Computed values

## NiRh2Sc (P4/mmm, tetragonal)
BEEF-vdW results
lowest Γ-point phonon frequency excluding acoustic modes (imaginary reported as negative): 144.2 cm^-1